First-principles data

- interface of In0.1875Ga0.8125As0.5625P0.4375 with AlAsP (P content 12.5%), (001) orientation, at the in-plane lattice constant of GaAs: HSE06 with spin–orbit coupling electron barrier from the first layer into the second -0.00866 eV, hole barrier from the first layer into the second 0.460 eV, calculated first layer's gap 1.52 eV, calculated second layer's gap 1.97 eV
- Cu3PSe4(010) [Pmn2_1]/ZnSb(001) [Pbca] junction: r2SCAN+rVV10 work of separation 0.655 J/m², shortest distance across 2.55 Å, interface dipole -0.0902 eV